First-principles data

r2SCAN+D4 gives AcOBr [P4/nmm] a calculated least direct gap of 4.63 eV.